DFT results

## CH3C(CH3)CH3_ads → CH3C(CH2)CH3_ads + H_ads on aluminum-terminated NiAl(100)
RPBE//rev-vdW-DF2 results
remark: not checked against measurements
ΔE_r (each adsorbed species calculated separately): -0.31 eV

## dissociation step cyclo[C(CH2CH3)(SiCl)CHCHCHCH]_ads → CpEt_ads + SiCl_ads on the CoSi2(110) slab with Co and Si in its terminating layer
RPBE//rev-vdW-DF2 results
remark: not checked against measurements
ΔE_r (each adsorbed species calculated separately): -0.55 eV

## fluorine loss from adsorbed SiCl2F (SiCl2F* → SiCl2* + F*) on the Mo/Si-terminated (110) slab of tetragonal MoSi2
r2SCAN+rVV10//rev-vdW-DF2 results
remark: not checked against measurements
ΔE_r (each adsorbed species calculated separately): 0.43 eV

## amorphous SiOCN with 11 at.% H (Si40O40N18C10H14 model), reaction Si-O + HBr → Si-Br + H-O of one molecule with one Si-O bond, representative scissile bond of 1.64 Å, attacked Si center bearing 2 O and 2 C, departing O 2-fold coordinated by Si with a bond angle of 120°
r2SCAN+rVV10 results
remark: this method missed its lab check on reaction energies; the glass is a bond-switching model
ΔE_rxn (vs. free molecule + empty glass, negative = favourable): 1.76 eV